Computed values

## wurtzite AlN (space group P63mc), Y on Al's site next to Zr on Al's site, charge 0, spin 1/2, about Cs symmetry, nucleus: Al with 4 N at 1.87 to 1.93 Å, 3.0 Å from the atom with the most spin
hybrid DFT (HSE06) results
remark: the isotropic part lacks core polarization
smallest-magnitude principal value of the ²⁷Al hyperfine tensor: 27.6 MHz
aluminum-27 A-tensor principal value ranked second by magnitude: 28.2 MHz
largest-magnitude principal value of the ²⁷Al hyperfine tensor: 30.6 MHz

## sapphire (Al2O3), Ru interstitial (Ru_i), charge -1, spin 1/2, about C1 symmetry, nucleus: Al with 6 O at 1.80 to 1.99 Å, 4.55 Å from the atom with the most spin
hybrid DFT (HSE06) results
remark: this charge is never the stable one; the isotropic part lacks core polarization
smallest-magnitude principal value of the ²⁷Al hyperfine tensor: 31.2 MHz
aluminum-27 A-tensor principal value ranked second by magnitude: 31.2 MHz
largest-magnitude principal value of the ²⁷Al hyperfine tensor: 36.5 MHz